First-principles data

With DD-PBE0 on HSE06 geometries, we obtain for a Si–Li defect pair (Si<sub>Al</sub>–Li<sub>Al</sub>) in AlN (charge 0, spin 1/2, about C1 symmetry, nucleus: Al with 4 N at 1.87 to 1.91 Å, 1.89 Å from the atom with the most spin, the higher in isotropic coupling's size of 2 such) (remark: the isotropic part lacks core polarization) an isotropic ²⁷Al hyperfine coupling a of -26.4 MHz and an axial ²⁷Al hyperfine coupling b (A∥ = a + 2b) of 1.00 MHz. With r2SCAN+rVV10 on rev-vdW-DF2 geometries, we obtain for an ordered monolayer of the phosphonic acid C7H9O3P (R-PO(OH)2 → RPO3H* + ½ H2, R = benzyl) on bare Mo(110) (3.58 molecules per nm², 1 per cell) (remark: not checked against measurements) a reaction energy per molecule (from the uncoated surface and the gas, negative if favourable) of -3.32 eV and a work function of the uncoated surface of 4.76 eV. Calculations on La on Hf's site next to interstitial Cu in monoclinic HfO2 (space group P21/c) (net spin 1 μB at charge -1 and 0 μB at charge -2) with HISS (remark: one charge is never the lowest (negative U); the host also self-traps holes; such values missed their lab check) yield a vertical emission energy if radiative (hole capture at charge -2) of 4.50 eV. With DFT (r2SCAN), we obtain for a Si–Bi defect pair (Si<sub>i</sub>–Bi<sub>Si</sub>) in Si (μ<sub>tot</sub>(q = +2) = 1 μB, μ<sub>tot</sub>(q = +1) = 0 μB, q = +2 in a metastable atomic configuration) (remark: one charge is never the lowest (negative U); the pair isn't bound at some charges; from an extrapolated curve; such values missed their lab check) a relaxation energy (charge +1, from the geometry of charge +2) of 0.40 eV. Calculations on one impact of a neutral 50 eV Ar atom on amorphous SiO<sub>2</sub> with 1.4 free OH groups per nm² (incident at 55° from the normal, on a line that passes 1.36 Å from O 3.6 Å below the top and 1.60 Å from O 4.2 Å below the top, slab at 0 K) with RPBE on r2SCAN geometries (remark: not checked against measurements; a longer run might end differently; one trajectory, not a mean; a learned potential made the glass) yield a lasting energy change (of the relaxed slab holding the Ar and whatever left it, at rest, over the untouched slab and the free projectile) of 4.54 eV. Calculations on the reaction Al(iPr-amd)Cl* → Al(iPr-amd)* + Cl* on Al/Cu-terminated η2-CuAl(001) (axes b < c < a) (iPr-amd: N,N'-diisopropylacetamidinate) with harmonic transition-state theory on rev-vdW-DF2 (remark: this method missed its lab check on barriers) yield a log10 of the forward rate constant in s⁻¹ (200 °C) of 3.9, a log10 of the forward rate constant in s⁻¹ (300 °C) of 5.8, a log10 of the forward rate constant in s⁻¹ (400 °C) of 7.1 and a log10 of the backward rate constant in s⁻¹ (300 °C, per site at unit coverages) of 10.0. With DD-PBE0 on HSE06 geometries, we obtain for a Zn–Mg defect pair (Zn<sub>Ga</sub>–Mg<sub>Ga</sub>) in GaN (charge 0, spin 1, about Cs symmetry, nucleus: Ga with 4 N at 1.94 to 1.95 Å, 4.91 Å from the atom with the most spin, mean of 2 alike) (remark: probably depends on the cell's size) a net spin on the atom (in its Voronoi cell) of 0.001 electrons. With hybrid DFT (HSE06), we obtain for P_Si–H complex near the SiO<sub>2</sub>/Si(001) interface (model 3) (7.7 Å deep in Si, measured from interface 1) (remark: one site in one model; the passivant doesn't stay bonded at the defect; its depth differs with its charge; not checked against measurements) a binding energy (positive if bound) relative to a free H atom (Fermi level at the VBM of Si) of 1.08 eV.